formula, space group, functional, remark, ω_max(Γ) [cm-1]
ordered LiTa0.5Nb0.5O3, R-3, PBE, without LO-TO splitting, 868
In4GaAs2Sb3, R3m, PBEsol, without LO-TO splitting, 208